crystal & symmetry & functional & largest site-resolved magnetic moment [μ_B] & saturation magnetisation μ_0M_s [T] & absolute value of the spin polarization at E_F [%] & energetic preference for ferromagnetism over the lowest-lying alternative ordering [meV per magnetic atom] \\
\hline
Ti2ReCo & Fm-3m, no. 225 & r²SCAN & 1.10 & 0.00 & 0.00 & -26 \\